Calculated properties

CCHCHC adsorbed on Ru(0001) precovered with 2.0 CN per nm², 1.02 nm² cell by rev-vdW-DF2 -> net Bader charge on the adsorbate -0.95 e, work function change on adsorption -0.36 eV, highest harmonic wavenumber of the adsorbate 3058 cm-1
Cr(CO)6(ads) on clean Ir(111), coverage 0.98 per nm², intact by r2SCAN+rVV10 (remark: at best metastable, as a reacted form is lower in r2SCAN+rVV10) -> net Bader charge on the adsorbate -0.05 e, work function change on adsorption -0.33 eV
Mo(110) with adsorbed cyclo-C(CH3)CH2CHCHCHCH by rev-vdW-DF2 -> net Bader charge on the adsorbate -0.97 e, work function change on adsorption (one adsorbate per 1.12 nm²) -0.98 eV, highest harmonic wavenumber of the adsorbate 3065 cm-1
atomic N adsorbed on α-quartz SiO2(0001) with 9.7 geminal silanols per nm², coverage 0.70 per nm² by r2SCAN+rVV10 (remark: at best metastable, as a reacted form is lower in r2SCAN+rVV10) -> net Bader charge on the adsorbate 0.00 e, vacuum level shift on adsorption -0.01 eV, magnitude of the adsorbate's Hirshfeld spin moment 2.90 μB
CNH2 adsorbed on Rh(111) precovered with 4.0 C per nm², 1.01 nm² cell by rev-vdW-DF2 -> net Bader charge on the adsorbate -0.02 e, work function change on adsorption -0.97 eV, highest harmonic wavenumber of the adsorbate 3526 cm-1